rev-vdW-DF2 predicts that the reaction MoCl5* → MoCl4* + Cl* on Mo(110) precovered with 23.2 B per nm² (1.12 nm² cell) (remark: this method missed its lab check on clean surfaces' barriers; the clean surface's value is doubtful; the saddle is mainly another motion than the bond's breaking; it binds differently on the clean surface; further bonds break past the saddle) has a transition-state energy relative to that on the clean surface, both referenced to the gas phase of 5.25 eV. RPBE//rev-vdW-DF2 predicts that O$_2$(ads) → 2 O(ads) on Rh(111) covered with 2.0 CH$_2$CHCH$_2$ nm⁻² (1.01 nm² cell) (remark: the clean surface's value is doubtful) has a transition-state energy relative to that on the clean surface, both referenced to the gas phase of -0.05 eV. rev-vdW-DF2 predicts that the reaction cyclo[C(C)CCHC(CC)CHCH]* → CCHC(CC)CHCHCC* on Ru(0001) precovered with 9.8 O per nm² (1.02 nm² cell) (remark: this method missed its lab check on clean surfaces' barriers) has a transition-state energy relative to that on the clean surface, both referenced to the gas phase of 3.74 eV.